| Compound | System | Theory | Remark | Result |
|---|---|---|---|---|
| the aqueous cleavage of the Si-Ge bond of SiH2(GeH3)-GeH3 (a cluster model of SiGe) by HF with H3O⁺ | 3 further explicit waters, etchant at 1 mol/L, its parts already together, associative path | r2SCAN-D4/SMD//B3LYP-D4 | this method missed its lab check; in ωB97M-V/SMD it lies below a neighboring minimum, so is no barrier from that side | ΔG‡ of TS3 (step with 2 H transfers) with respect to the separated reactants at 25 °C 119.7 kJ/mol |
| the aqueous cleavage of the Si-N bond of SiF2-NH in the ring SiF2NH(SiH2NH) (a cluster model of silicon nitride) by F⁻ | 3 further explicit waters, etchant at 1 mol/L, associative path | r2SCAN-D4/SMD//B3LYP-D4 | this method missed its lab check; no saddle was found, so a constrained structure stands in for it | ΔG(separated reactants → Si-N cleavage TS3) at 25 °C -8.9 kJ/mol |
| wet-etch reaction in which aqueous OH⁻ breaks the Si-Si bond of silicon modeled as a Si(SiH₃)F₂-SiH₃ cluster | no further explicit waters, etchant at 1 mol/L, associative path | LC-ωPBE-D3(BJ)/SMD//B3LYP-D4 | this method missed its lab check; in ωB97M-V/SMD it lies below a neighboring minimum, so is no barrier from that side; with so few waters the separated reactants lie too high, so the etchant seems too reactive | Gibbs free energy change at 25 °C from the isolated reactants to the third transition state (transfer of hydrogen) -74.9 kJ/mol |
| HCl-mediated splitting of the Ge–O bond in the GeF₃-OSi(OH)₃ cluster model of germanium silicate in aqueous media | 3 further explicit waters, etchant at 1 mol/L, its parts already together, associative path | PBE0-D3(BJ)/SMD//B3LYP-D4 | this method missed its lab check; in ωB97M-V/SMD it lies below a neighboring minimum, so is no barrier from that side | Gibbs free energy change at 25 °C from the isolated reactants to the third transition state (transfer of hydrogen) -26.7 kJ/mol; relative Gibbs energy of TS4 (hydrogen transfer, 25 °C, separated reactants taken as zero) -16.2 kJ/mol |